Computed values

crystal; space group; theory; elastic constant C44 [GPa]; Poisson's ratio (Hill average); longitudinal speed of sound in a polycrystal [km/s]; transverse speed of sound in a polycrystal [km/s]; elastic Debye temperature [K]
tetragonal Mg3Ag13; P4mm, #99; EAM (force field); 37.25; 0.383; 3.720; 1.619; 208.1
trigonal Cd5ZnS5Se; P3m1, #156; PET-OMAD-S (machine-learned potential); 15.19; 0.368; 4.099; 1.876; 217.2